Simulation summary

Compound & Case & Functional & d_min(B-Mo) [Å] & QTAIM (Bader) atomic charge of the B solute [e] & Normal expansion relative to the clean grain boundary [Å] \\
\hline
B at the Σ3 [1-10] symmetric tilt grain boundary with (111) boundary plane in bcc Mo & interstitial site, solute coverage 2.91 atoms/nm² & r2SCAN & 2.16 & -0.94 & 0.18 \\